Simulation summary

GGA-PBE predicts that the (100) facet of VNbO₄ (I4̄m2, no. 119) (3.9 Å thick film) has a density of states within about 0.2 eV of the Fermi level of 0.429 states/eV per atom, a spin polarisation near the Fermi level of 76.23 % and a largest spin moment on one atom of 1.475 μB.